| Formula | Space group | Case | Functional | Remark | Result |
|---|---|---|---|---|---|
| intermetallic Sc₂ZrGa₂ | P4/mbm, No. 127 | - | DFT (PBEsol) | - | near-Fermi-level density of states (DOS, window half-width ≈ 0.2 eV) 1.168 states/eV per atom; isotropic shear modulus μ (Hill approximation) 50.47 GPa; VRH Young's modulus 128.0 GPa; C11 165.0 GPa; C12 61.84 GPa; C13 66.37 GPa |
| intermetallic La₃Y₂Sn₃ | P6₃/mcm, No. 193 | neutral yttrium-on-tin antisite, supercell size: 32 atoms | HSE06 hybrid DFT | - | near-Fermi-level density of states (DOS, window half-width ≈ 0.4 eV) 0.749 states/eV per atom |
| lithium calcium antimonide (LiCaSb) | Pnma, No. 62 | neutral lithium vacancy defect, supercell size: 24 atoms | HSE06 hybrid DFT | - | theoretical largest energy gap near the Fermi level 1.053 eV; theoretical gap between the highest occupied and lowest unoccupied levels 0.000 eV |
| 1T-titanium(IV) sulfide | - | germanium-for-sulfur substitution, site fraction 1/18 | rVV10 | - | near-Fermi-level density of states (DOS, window half-width ≈ 0.4 eV) 0.529 states/eV per atom |
| yttrium copper fluoride (YCuF₆) | R-3, No. 148 | neutral oxygen interstitial, supercell size: 32 atoms | MGGAC | - | cell spin magnetic moment 7.932 μ_B; largest on-site spin moment 1.274 μ_B |
| ZnP₂ (zinc diphosphide) | Pna2₁, No. 33 | (0 1 0) surface, 5.1 Å thick | r2SCAN meta-GGA | - | γ_surf 1.1 J m-2 |
| intermetallic Pd₃Ni₇ | C2/m, No. 12 | neutral nickel vacancy defect (site 1 of 4), supercell size: 30 atoms | r2SCAN meta-GGA | - | near-Fermi-level density of states (DOS, window half-width ≈ 0.4 eV) 1.128 states/eV per atom; spin polarization around the Fermi energy -75.16 %; largest on-site spin moment 0.885 μ_B |
| Bi₃Sb₂Te₂ | C2/m, No. 12 | (1 1 0) surface, 8.5 Å thick | BEEF-vdW | - | near-Fermi-level density of states (DOS, window half-width ≈ 0.2 eV) 0.376 states/eV per atom |
| intermetallic AgZn₇Ga₄ | P-3m1, No. 164 | neutral gallium vacancy defect (site 2 of 2), supercell size: 48 atoms | OFR2 | - | near-Fermi-level density of states (DOS, window half-width ≈ 0.4 eV) 0.311 states/eV per atom |
| Sr2CaPt6PdB2 | C2/m | Ag substituting for Pt, 1 in 18 | DFT (PBEsol) | - | near-Fermi-level density of states (DOS, window half-width ≈ 0.4 eV) 0.253 states/eV per atom |
| Ge₂S₃Se₅Sn₂ | Pm, No. 6 | sheet, 3-layer | HSE06+D3 | - | cleavage energy 0.2 J m-2 |
| intermetallic MnFe₂Pt₂Ni | P4/mmm, No. 123 | (1 1 0) surface, 7.6 Å thick | SevenNet-0 (machine-learned potential) | not the ground state | γ_surf 1.1 J m-2 |
| Ta2MoMnRu2 | I4mm | - | MACE-MPA-0 (machine-learned potential) | - | isotropic shear modulus μ (Hill approximation) 64.97 GPa; VRH Young's modulus 177.7 GPa; highest Γ-point phonon frequency of the simulation cell 267.6 cm^-1; νH 0.367; longitudinal wave speed cL in a polycrystal 4.859 km s⁻¹; transverse wave speed cT in a polycrystalline solid 2.225 km s⁻¹ |
| francium cadmium phosphide (FrCdP) | P4/nmm, No. 129 | - | HSE06 hybrid DFT | - | theoretical Eg (direct) 0.809 eV |
| intermetallic Ir₈Co | I4/mmm, No. 139 | (1 0 0) surface, 16.1 Å thick | DFT (PBEsol) | - | work function φ 5.0 eV |
| scandium zirconium phosphide (Sc₅ZrP₆) | C2/m, No. 12 | (0 1 0) surface, 5.6 Å thick | r2SCAN meta-GGA | - | work function φ 3.9 eV |
| tin rhenium selenide (Sn₃ReSe₈) | Cm, No. 8 | - | rev-vdW-DF2 | - | mean nearest-neighbour (NN) distance of tin for a coordination number of 6 2.887 Å |
| rubidium lithium fluoride (RbLi₂F₃) | I4/mmm, No. 139 | - | PET-MAD-S 1.6 (machine-learned potential) | - | C44 20.96 GPa; νH 0.317 |
| SSe₇Ta₂W₂ | P3m1, No. 156 | neutral tungsten vacancy defect (next to 6 Se), vs. pure elements, 48 atoms/cell | SevenNet-0 (machine-learned potential) | doubtful: it includes the strain energy of another functional's geometry | defect formation energy 2.8 eV |
| TiNbMoAl | P4mm | - | HSE06 hybrid DFT | - | theoretical Eg 0.0 eV |
| intermetallic CaSc₂Zn₉ | C2/m, No. 12 | neutral zinc vacancy defect (site 1 of 4), supercell size: 36 atoms | r2SCAN+D3(BJ)-ATM | - | near-Fermi-level density of states (DOS, window half-width ≈ 0.4 eV) 0.553 states/eV per atom |
| Ge₅Si₂ | Imma, No. 74 | neutral silicon vacancy defect, 28-atom supercell, Si-rich conditions | HSE06 hybrid DFT | doubtful: it includes the strain energy of another functional's geometry | defect formation energy 3.0 eV |
| BaGd2CoO5 | Immm | Ni substituting for Co, 1 in 4 | HSE06 hybrid DFT | - | cell spin magnetic moment 67 μ_B; largest on-site spin moment 6.932 μ_B |
| intermetallic MgCu₂ | P6₃/mmc, No. 194 | (10-10) surface, 12.8 Å thick | r2SCAN+D3(BJ)-ATM | - | work function φ 3.8 eV |